Calculated properties

Task: estimate the HSEsol result for D022 TaAl3 (I4/mmm).
Answer: N(E) within ~0.2 eV of E$_F$ 0.084 states/eV per atom

Q: What does rMS-RPBEl give for Ir$_2$CuAl$_4$ (R-3m) ((0001) biaxial strain, ε$_∥$ = +1.5%, ε$_⊥$ = 0)?
A: The N(E) within ~0.2 eV of E$_F$ is 0.254 states/eV per atom.

Task: estimate the optPBE-vdW result for HfV$_2$Se$_6$ (C2/m) (constrained to the HfPt$_2$Se$_6$ lattice).
Answer: N(E) within ~0.2 eV of E$_F$ 0.725 states/eV per atom, electron spin polarization in an energy window around E$_F$ 80.24 % and maximum spin magnetic moment on a single atom 1.334 μB

Q: What does PBEsol give for FePt$_2$Ni (P4/mmm) (uniaxially strained by +1% along [100])?
A: The N(E) within ~0.2 eV of E$_F$ is 0.917 states/eV per atom, the electron spin polarization in an energy window around E$_F$ is -55.06 %, the maximum spin magnetic moment on a single atom is 3.116 μB, the strain energy E$_s$ is 0.839 meV/atom and the uniaxial tensile stress (negative in compression) is 2.097 GPa.

Q: What does LDA give for anti-CdI2-type tantalum hemicarbide ([1-100]–[0001] shear strain: +3.38%) (remark: doubtful: the k-mesh, or the interpolation on it, may be too coarse)?
A: The N(E) within ~0.2 eV of E$_F$ is 0.264 states/eV per atom.

Q: What does optB88-vdW give for MnIrCoPb (F-43m)?
A: The N(E) within ~0.2 eV of E$_F$ is 0.322 states/eV per atom, the average v$_F$ is 5.623 10⁵ m/s, the electron spin polarization in an energy window around E$_F$ is 71.23 % and the maximum spin magnetic moment on a single atom is 3.481 μB.

Task: estimate the PBEsol result for PbZn$_2$Se$_2$Te (Immm).
Answer: N(E) within ~0.2 eV of E$_F$ 0.240 states/eV per atom

Task: estimate the HSE06 result for SrLi$_2$Au$_2$Al$_2$ (R-3m).
Answer: N(E) within ~0.2 eV of E$_F$ 0.382 states/eV per atom, elastic stiffness constant C$_{11}$ 99.31 GPa, elastic stiffness constant C$_{12}$ 58.07 GPa, elastic stiffness constant C$_{13}$ 22.93 GPa, elastic stiffness constant C$_{33}$ 24.81 GPa and elastic stiffness constant C$_{44}$ -1.47 GPa

Q: What does AM05 give for InAl$_2$N$_2$As (P3m1) (constrained to the InAl$_2$N$_2$P lattice)?
A: The N(E) within ~0.2 eV of E$_F$ is 0.106 states/eV per atom.

Task: estimate the MS-PBEl result for LaCoGa$_2$ (Cmcm).
Answer: N(E) within ~0.2 eV of E$_F$ 0.945 states/eV per atom

Q: What does r2SCAN give for Cu$_2$HgSnS$_3$Te (Cm) (remark: doubtful: the average over energy may be far from the value at the Fermi level itself, and can even change the other way)?
A: The N(E) within ~0.2 eV of E$_F$ is 0.036 states/eV per atom.

Q: What does LDA give for VFe$_2$Al (Fm-3m) ((001) biaxial strain, ε$_∥$ = +1%, ε$_⊥$ = 0)?
A: The N(E) within ~0.2 eV of E$_F$ is 0.122 states/eV per atom, the strain energy E$_s$ is 4.093 meV/atom and the average of the two in-plane principal stresses (tension taken as positive) is 5.889 GPa.

Q: What does r2SCAN+rVV10 give for CdSnSSe (Pmm2) (under 8 GPa)?
A: The N(E) within ~0.2 eV of E$_F$ is 0.195 states/eV per atom.

Task: estimate the AM05 result for Ni$_2$Ag$_2$In$_5$Bi (P3m1) ((0001) biaxial strain, ε$_∥$ = +3%, ε$_⊥$ = 0).
Answer: N(E) within ~0.2 eV of E$_F$ 0.500 states/eV per atom

Q: What does PBEsol give for Ti$_3$Ir$_2$PdGaAl$_2$ (Amm2)?
A: The N(E) within ~0.2 eV of E$_F$ is 0.426 states/eV per atom.

Q: What does BLYP give for NaInAs (C2/m) (+0.5% biaxial strain in the (001) plane)?
A: The N(E) within ~0.2 eV of E$_F$ is 0.084 states/eV per atom.